SrAuIn2Ge (space group I4mm), -0.5% uniaxial strain along [110]
functional: HSE03
density of states N(E) averaged over approximately E$_{F}$ ± 0.2 eV: 0.228 states/eV per atom
strain-induced change in total energy: 0.153 meV per atom
applied uniaxial stress (σ > 0 for tension): -0.388 GPa